Relaxed structures from a DFT study of Co(CO)3 adsorbed on Si-terminated CoSi2(111) precovered with 5.4 N per nm²

They can include metastable forms and reference structures, such as a clean host or a free molecule. Learned potentials proposed many of the starting structures, and made any amorphous part.

A slab (C3Co37N6O3Si72), relaxed in rev-vdW-DF2 with the first 54 atoms held:
121
Lattice="11.3475 0 0 -5.6737 9.8272 0 0 0 27.5" pbc="T T F"
Si 0 2.184 6
Si 3.783 2.184 6
Si 7.565 2.184 6
Si -1.891 5.46 6
Si 1.891 5.46 6
Si 5.674 5.46 6
Si -3.782 8.735 6
Si 0 8.735 6
Si 3.783 8.735 6
Co 1.891 1.092 6.772
Co 5.674 1.092 6.772
Co 9.456 1.092 6.772
Co 0 4.368 6.772
Co 3.783 4.368 6.772
Co 7.565 4.368 6.772
Co -1.891 7.643 6.772
Co 1.891 7.643 6.772
Co 5.674 7.643 6.772
Si 0 0 7.544
Si 3.783 0 7.544
Si 7.565 0 7.544
Si -1.891 3.276 7.544
Si 1.891 3.276 7.544
Si 5.674 3.276 7.544
Si -3.783 6.552 7.544
Si 0 6.552 7.544
Si 3.783 6.552 7.544
Si 1.891 1.092 9.088
Si 5.674 1.092 9.088
Si 9.456 1.092 9.088
Si 0 4.368 9.088
Si 3.783 4.368 9.088
Si 7.565 4.368 9.088
Si -1.891 7.643 9.088
Si 1.891 7.643 9.088
Si 5.674 7.643 9.088
Co 0 0 9.861
Co 3.783 0 9.861
Co 7.565 0 9.861
Co -1.891 3.276 9.861
Co 1.891 3.276 9.861
Co 5.674 3.276 9.861
Co -3.783 6.552 9.861
Co 0 6.552 9.861
Co 3.783 6.552 9.861
Si 0 2.184 10.633
Si 3.783 2.184 10.633
Si 7.565 2.184 10.633
Si -1.891 5.46 10.633
Si 1.891 5.46 10.633
Si 5.674 5.46 10.633
Si -3.782 8.735 10.633
Si 0 8.735 10.633
Si 3.783 8.735 10.633
Si 3.835 0.018 12.182
Si 1.892 3.265 12.19
Si 5.702 3.269 12.18
Si 9.458 3.263 12.17
Si 3.778 6.531 12.164
Si -3.754 6.573 12.171
Si 0.021 6.569 12.177
Si 1.925 9.801 12.171
Si 5.67 9.78 12.167
Co -0.005 2.128 12.928
Co 3.806 2.19 12.95
Co -1.861 5.477 12.925
Co 5.689 5.463 12.94
Co -3.733 8.783 12.929
Co 7.571 2.161 12.985
Co 1.871 5.448 12.991
Co 0.043 8.755 12.957
Co 3.79 8.689 13.051
Si 3.796 4.371 13.646
Si 1.911 1.13 13.738
Si 5.666 1.106 13.749
Si 9.453 1.096 13.687
Si -0.017 4.31 13.731
Si 7.595 4.393 13.672
Si 5.773 7.645 13.672
Si -1.856 7.688 13.721
Si 1.815 7.6 13.805
Si -0.062 2.153 15.226
Si 7.525 2.261 15.231
Si 5.802 5.527 15.219
Si -1.872 5.554 15.166
Si 3.725 8.214 15.22
Si -3.701 8.837 15.229
Si 3.794 2.262 15.269
Si 1.639 5.465 15.323
Si 0.032 8.794 15.263
Co 3.757 4.604 15.906
Co 7.68 4.389 16.01
Co -1.829 7.732 16.049
Co 5.926 7.661 15.971
Co 5.674 1.147 16.097
Co 1.835 1.185 16.087
Co -0.167 4.199 16.063
N 4.185 6.592 16.243
Co 1.684 7.572 16.239
Co 9.369 2.309 16.488
N 7.584 1.082 16.594
Si 1.998 3.362 16.622
Si 3.745 0.107 16.689
Si 5.643 3.453 16.66
Si -3.621 6.538 16.781
Si -0.174 6.449 16.969
Si 2.986 9.664 17.057
Si 0.258 0.077 17.278
N 10.052 0.818 17.385
Si -2.031 4.186 17.604
Si 4.213 7.449 17.812
N -0.587 5.052 17.895
N 5.709 8.295 17.872
N 2.715 8.239 17.988
Co 7.224 4.821 18.628
C 5.644 5.455 18.781
O 4.591 6.048 18.961
C 7.3 3.206 19.422
C -3.143 5.91 19.638
O 7.308 2.209 19.992
O -2.581 6.616 20.35

A slab (C3Co37N6O3Si72), relaxed in rev-vdW-DF2 with the first 54 atoms held:
121
Lattice="11.3475 0 0 -5.6737 9.8272 0 0 0 27.5" pbc="T T F"
Si 0 2.184 6
Si 3.783 2.184 6
Si 7.565 2.184 6
Si -1.891 5.46 6
Si 1.891 5.46 6
Si 5.674 5.46 6
Si -3.782 8.735 6
Si 0 8.735 6
Si 3.783 8.735 6
Co 1.891 1.092 6.772
Co 5.674 1.092 6.772
Co 9.456 1.092 6.772
Co 0 4.368 6.772
Co 3.783 4.368 6.772
Co 7.565 4.368 6.772
Co -1.891 7.643 6.772
Co 1.891 7.643 6.772
Co 5.674 7.643 6.772
Si 0 0 7.544
Si 3.783 0 7.544
Si 7.565 0 7.544
Si -1.891 3.276 7.544
Si 1.891 3.276 7.544
Si 5.674 3.276 7.544
Si -3.783 6.552 7.544
Si 0 6.552 7.544
Si 3.783 6.552 7.544
Si 1.891 1.092 9.088
Si 5.674 1.092 9.088
Si 9.456 1.092 9.088
Si 0 4.368 9.088
Si 3.783 4.368 9.088
Si 7.565 4.368 9.088
Si -1.891 7.643 9.088
Si 1.891 7.643 9.088
Si 5.674 7.643 9.088
Co 0 0 9.861
Co 3.783 0 9.861
Co 7.565 0 9.861
Co -1.891 3.276 9.861
Co 1.891 3.276 9.861
Co 5.674 3.276 9.861
Co -3.783 6.552 9.861
Co 0 6.552 9.861
Co 3.783 6.552 9.861
Si 0 2.184 10.633
Si 3.783 2.184 10.633
Si 7.565 2.184 10.633
Si -1.891 5.46 10.633
Si 1.891 5.46 10.633
Si 5.674 5.46 10.633
Si -3.782 8.735 10.633
Si 0 8.735 10.633
Si 3.783 8.735 10.633
Si 5.674 9.808 12.128
Si 7.553 0.055 12.15
Si 1.898 3.249 12.193
Si -1.897 3.299 12.184
Si 5.722 3.266 12.201
Si 0.044 6.54 12.185
Si 3.77 6.473 12.163
Si 7.563 6.516 12.184
Si -1.873 9.797 12.173
Co 3.722 8.699 12.828
Co -0.039 2.14 12.947
Co 3.829 2.146 12.933
Co 0.051 8.75 12.93
Co 1.894 5.422 12.994
Co -1.869 5.484 12.967
Co -3.794 8.716 12.997
Co 7.594 2.207 13.097
Co 5.662 5.412 13.08
Si 5.605 7.609 13.497
Si 1.896 1.129 13.639
Si 9.455 1.053 13.687
Si 3.764 4.298 13.735
Si -1.783 7.657 13.721
Si 5.692 1.098 13.779
Si 0.002 4.32 13.77
Si 7.599 4.429 13.812
Si 1.905 7.592 13.761
Si 3.809 8.758 15.029
Si 3.816 2.14 15.245
Si -1.797 5.604 15.248
Si -3.321 8.82 15.19
Si 0.181 8.764 15.202
Si -0.115 2.152 15.29
Si 1.795 5.454 15.334
Si 7.692 2.303 15.357
Si 5.891 5.782 15.413
Co 5.975 8.209 15.585
Co 1.792 1.011 15.893
Co 3.731 4.309 16.036
Co -0.053 4.255 16.085
Co 1.945 7.644 16.092
Co -1.626 7.825 16.145
Co 5.786 1.092 16.153
Co 7.718 4.546 16.216
Si 5.75 3.346 16.64
Si 1.942 3.109 16.656
N 4.647 5.777 16.707
N 7.677 1.133 16.774
Co 9.444 2.352 16.752
Si 3.762 0.223 16.852
Si 0.054 6.504 16.933
Si -3.742 6.986 16.887
Si 4.487 7.377 17.23
Si 3.115 9.702 17.171
Si 0.401 0.067 17.386
N 6.112 8.039 17.624
N 10.177 0.749 17.652
Si -1.839 4.342 17.675
N 3.029 8.087 17.783
N -0.352 5.161 17.937
Co 2.194 1.263 18.484
C 3.563 2.244 19.061
C 0.888 2.119 19.364
C -3.273 9.62 19.463
O 4.401 2.843 19.576
O 0.126 2.648 20.041
O -3.126 8.722 20.167

A slab (C3Co37N6O3Si72), relaxed in rev-vdW-DF2 with the first 54 atoms held:
121
Lattice="11.3475 0 0 -5.6737 9.8272 0 0 0 27.5" pbc="T T F"
Si 0 2.184 6
Si 3.783 2.184 6
Si 7.565 2.184 6
Si -1.891 5.46 6
Si 1.891 5.46 6
Si 5.674 5.46 6
Si -3.782 8.735 6
Si 0 8.735 6
Si 3.783 8.735 6
Co 1.891 1.092 6.772
Co 5.674 1.092 6.772
Co 9.456 1.092 6.772
Co 0 4.368 6.772
Co 3.783 4.368 6.772
Co 7.565 4.368 6.772
Co -1.891 7.643 6.772
Co 1.891 7.643 6.772
Co 5.674 7.643 6.772
Si 0 0 7.544
Si 3.783 0 7.544
Si 7.565 0 7.544
Si -1.891 3.276 7.544
Si 1.891 3.276 7.544
Si 5.674 3.276 7.544
Si -3.783 6.552 7.544
Si 0 6.552 7.544
Si 3.783 6.552 7.544
Si 1.891 1.092 9.088
Si 5.674 1.092 9.088
Si 9.456 1.092 9.088
Si 0 4.368 9.088
Si 3.783 4.368 9.088
Si 7.565 4.368 9.088
Si -1.891 7.643 9.088
Si 1.891 7.643 9.088
Si 5.674 7.643 9.088
Co 0 0 9.861
Co 3.783 0 9.861
Co 7.565 0 9.861
Co -1.891 3.276 9.861
Co 1.891 3.276 9.861
Co 5.674 3.276 9.861
Co -3.783 6.552 9.861
Co 0 6.552 9.861
Co 3.783 6.552 9.861
Si 0 2.184 10.633
Si 3.783 2.184 10.633
Si 7.565 2.184 10.633
Si -1.891 5.46 10.633
Si 1.891 5.46 10.633
Si 5.674 5.46 10.633
Si -3.782 8.735 10.633
Si 0 8.735 10.633
Si 3.783 8.735 10.633
Si 3.831 0.006 12.187
Si -1.889 3.271 12.175
Si 1.898 3.257 12.199
Si 5.712 3.262 12.197
Si 3.787 6.513 12.167
Si -3.77 6.556 12.181
Si 0.033 6.559 12.189
Si 1.903 9.826 12.156
Si 5.684 9.798 12.156
Co -0.009 2.137 12.943
Co -1.867 5.472 12.931
Co 3.775 8.701 12.897
Co -3.745 8.764 12.926
Co 3.817 2.176 12.96
Co 7.59 2.159 13.025
Co 1.893 5.442 12.989
Co 5.679 5.446 12.982
Co 0.049 8.745 12.955
Si 1.908 1.117 13.739
Si 9.47 1.065 13.718
Si -0.004 4.321 13.736
Si 3.793 4.355 13.71
Si 7.593 4.39 13.709
Si 5.717 7.637 13.65
Si -1.863 7.682 13.708
Si 5.678 1.092 13.77
Si 1.89 7.61 13.798
Si 3.802 8.693 15.08
Si -1.889 5.557 15.174
Si -3.748 8.815 15.221
Si -0.086 2.157 15.258
Si 3.797 2.213 15.284
Si 7.578 2.252 15.278
Si 1.72 5.464 15.313
Si 5.765 5.524 15.299
Si 0.062 8.751 15.251
Co 5.796 7.7 15.909
Co 3.768 4.488 16.006
Co -1.834 7.741 16.018
Co 5.704 1.095 16.121
Co 1.825 1.153 16.082
Co -0.141 4.232 16.057
Co 7.661 4.402 16.066
Co 1.819 7.594 16.148
N 4.494 6.216 16.502
Co 9.377 2.372 16.614
Si 1.971 3.316 16.631
Si 3.736 0.091 16.676
N 7.597 1.093 16.672
Si 5.68 3.349 16.68
Si -3.641 6.585 16.806
Si -0.094 6.516 16.879
Si 3.039 9.704 17.133
Si 0.255 0.099 17.301
N 10.072 0.865 17.54
Si -1.972 4.295 17.642
Si 4.303 7.379 17.775
N 5.76 8.296 17.844
N -0.507 5.153 17.855
N 2.796 8.165 17.873
Co 7.373 4.967 18.705
C 5.793 5.597 18.98
O 4.753 6.146 19.243
C 7.38 3.35 19.492
C -2.937 6.042 19.668
O 7.362 2.348 20.053
O -2.328 6.744 20.343

A slab (C3Co37N6O3Si72), relaxed in rev-vdW-DF2 with the first 54 atoms held:
121
Lattice="11.3475 0 0 -5.6737 9.8272 0 0 0 27.5" pbc="T T F"
Si 0 2.184 6
Si 3.783 2.184 6
Si 7.565 2.184 6
Si -1.891 5.46 6
Si 1.891 5.46 6
Si 5.674 5.46 6
Si -3.782 8.735 6
Si 0 8.735 6
Si 3.783 8.735 6
Co 1.891 1.092 6.772
Co 5.674 1.092 6.772
Co 9.456 1.092 6.772
Co 0 4.368 6.772
Co 3.783 4.368 6.772
Co 7.565 4.368 6.772
Co -1.891 7.643 6.772
Co 1.891 7.643 6.772
Co 5.674 7.643 6.772
Si 0 0 7.544
Si 3.783 0 7.544
Si 7.565 0 7.544
Si -1.891 3.276 7.544
Si 1.891 3.276 7.544
Si 5.674 3.276 7.544
Si -3.783 6.552 7.544
Si 0 6.552 7.544
Si 3.783 6.552 7.544
Si 1.891 1.092 9.088
Si 5.674 1.092 9.088
Si 9.456 1.092 9.088
Si 0 4.368 9.088
Si 3.783 4.368 9.088
Si 7.565 4.368 9.088
Si -1.891 7.643 9.088
Si 1.891 7.643 9.088
Si 5.674 7.643 9.088
Co 0 0 9.861
Co 3.783 0 9.861
Co 7.565 0 9.861
Co -1.891 3.276 9.861
Co 1.891 3.276 9.861
Co 5.674 3.276 9.861
Co -3.783 6.552 9.861
Co 0 6.552 9.861
Co 3.783 6.552 9.861
Si 0 2.184 10.633
Si 3.783 2.184 10.633
Si 7.565 2.184 10.633
Si -1.891 5.46 10.633
Si 1.891 5.46 10.633
Si 5.674 5.46 10.633
Si -3.782 8.735 10.633
Si 0 8.735 10.633
Si 3.783 8.735 10.633
Si 5.663 9.805 12.146
Si 7.545 0.011 12.167
Si 3.829 0.06 12.194
Si 5.746 3.235 12.21
Si 1.882 3.255 12.19
Si 9.429 3.256 12.185
Si 3.811 6.487 12.168
Si -3.718 6.576 12.174
Si 0.01 6.565 12.182
Co -0.045 2.13 12.93
Co 1.878 5.438 12.945
Co 5.774 5.419 12.928
Co 3.746 8.685 12.875
Co -3.741 8.806 12.91
Co 3.819 2.241 12.99
Co -1.857 5.47 12.97
Co 0.008 8.755 12.963
Co 7.578 2.129 13.143
Si 5.719 7.64 13.561
Si 9.455 1.018 13.733
Si 3.82 4.435 13.734
Si 1.832 7.618 13.75
Si -1.885 7.688 13.748
Si 1.905 1.16 13.752
Si 0.011 4.312 13.752
Si 7.639 4.338 13.795
Si 5.645 1.078 13.855
Si 3.756 8.523 15.053
Si -0.112 2.143 15.197
Si -1.837 5.48 15.232
Si 1.753 5.503 15.242
Si 5.971 5.467 15.22
Si -3.824 8.836 15.175
Si 3.8 2.27 15.279
Si 0.014 8.754 15.3
Si 7.534 2.13 15.497
Co 5.664 7.639 15.783
Co 3.9 5.039 15.986
Co 1.852 1.411 16.064
Co 0.052 4.174 16.092
Co 1.854 7.566 16.111
Co -1.968 7.692 16.058
Co 5.498 1.125 16.186
Co 7.729 4.352 16.242
Co 9.536 2.117 16.742
Si 5.519 3.502 16.811
Si 2.292 3.616 16.784
N 7.804 1.011 16.859
Si -0.131 6.503 16.879
Si 7.477 6.669 16.96
Si -2.222 9.725 17.031
Si 3.141 9.495 17.257
Si 4.209 6.794 17.53
Si -5.299 9.349 17.469
N 10.29 0.453 17.645
Si -1.797 4.163 17.593
N 1.887 0.271 17.728
N 5.929 7.546 17.788
N -0.404 5.123 17.902
N 2.909 7.913 17.862
Co 3.938 4.531 18.525
C 3.765 2.876 19.151
C 5.394 4.977 19.448
C 2.617 5.312 19.467
O 3.699 1.873 19.71
O 6.293 5.199 20.132
O 1.845 5.75 20.192

A slab (C3Co37N6O3Si72), relaxed in rev-vdW-DF2 with the first 54 atoms held:
121
Lattice="11.3475 0 0 -5.6737 9.8272 0 0 0 27.5" pbc="T T F"
Si 0 2.184 6
Si 3.783 2.184 6
Si 7.565 2.184 6
Si -1.891 5.46 6
Si 1.891 5.46 6
Si 5.674 5.46 6
Si -3.782 8.735 6
Si 0 8.735 6
Si 3.783 8.735 6
Co 1.891 1.092 6.772
Co 5.674 1.092 6.772
Co 9.456 1.092 6.772
Co 0 4.368 6.772
Co 3.783 4.368 6.772
Co 7.565 4.368 6.772
Co -1.891 7.643 6.772
Co 1.891 7.643 6.772
Co 5.674 7.643 6.772
Si 0 0 7.544
Si 3.783 0 7.544
Si 7.565 0 7.544
Si -1.891 3.276 7.544
Si 1.891 3.276 7.544
Si 5.674 3.276 7.544
Si -3.783 6.552 7.544
Si 0 6.552 7.544
Si 3.783 6.552 7.544
Si 1.891 1.092 9.088
Si 5.674 1.092 9.088
Si 9.456 1.092 9.088
Si 0 4.368 9.088
Si 3.783 4.368 9.088
Si 7.565 4.368 9.088
Si -1.891 7.643 9.088
Si 1.891 7.643 9.088
Si 5.674 7.643 9.088
Co 0 0 9.861
Co 3.783 0 9.861
Co 7.565 0 9.861
Co -1.891 3.276 9.861
Co 1.891 3.276 9.861
Co 5.674 3.276 9.861
Co -3.783 6.552 9.861
Co 0 6.552 9.861
Co 3.783 6.552 9.861
Si 0 2.184 10.633
Si 3.783 2.184 10.633
Si 7.565 2.184 10.633
Si -1.891 5.46 10.633
Si 1.891 5.46 10.633
Si 5.674 5.46 10.633
Si -3.782 8.735 10.633
Si 0 8.735 10.633
Si 3.783 8.735 10.633
Si 3.821 0.01 12.188
Si -1.885 3.269 12.175
Si 1.9 3.259 12.2
Si 5.708 3.262 12.197
Si 3.791 6.515 12.169
Si -3.773 6.556 12.184
Si 0.038 6.562 12.188
Si 1.906 9.822 12.155
Si 5.686 9.797 12.158
Co -0.005 2.136 12.942
Co -1.861 5.474 12.922
Co 3.782 8.703 12.896
Co -3.752 8.76 12.936
Co 0.043 8.752 12.947
Co 3.812 2.18 12.967
Co 7.591 2.153 13.014
Co 1.898 5.446 12.985
Co 5.677 5.445 12.985
Si 9.471 1.066 13.722
Si 0.003 4.324 13.729
Si 3.791 4.36 13.731
Si 7.596 4.392 13.695
Si 5.711 7.632 13.671
Si -1.864 7.682 13.705
Si 1.908 1.113 13.752
Si 5.674 1.097 13.767
Si 1.887 7.616 13.789
Si 3.802 8.697 15.082
Si -1.884 5.559 15.166
Si -3.76 8.802 15.235
Si 0.045 8.763 15.236
Si -0.075 2.152 15.254
Si 3.798 2.212 15.298
Si 7.571 2.261 15.258
Si 1.74 5.468 15.313
Si 5.768 5.506 15.312
Co 5.79 7.673 15.939
Co -0.128 4.231 16.041
Co 7.675 4.395 16.037
Co 3.773 4.472 16.034
Co -1.835 7.736 16.013
Co 1.819 1.14 16.099
Co 5.698 1.099 16.119
Co 1.799 7.614 16.13
Co 9.386 2.374 16.584
Si 1.967 3.308 16.641
N 4.523 6.147 16.614
Si 3.737 0.084 16.678
N 7.583 1.124 16.665
Si 5.72 3.357 16.716
Si -3.631 6.558 16.821
Si -0.091 6.514 16.868
Si 3.017 9.739 17.116
Si 0.247 0.095 17.338
N 10.063 0.869 17.539
Si -1.946 4.286 17.629
Si 4.253 7.46 17.677
N -0.484 5.149 17.843
N 2.737 8.201 17.853
N 5.748 8.28 17.889
Co 7.432 4.895 18.661
C 5.795 5.382 19.151
C 7.484 3.311 19.496
C -2.967 6.052 19.61
O 4.806 5.709 19.663
O 7.513 2.325 20.086
O -2.397 6.79 20.283
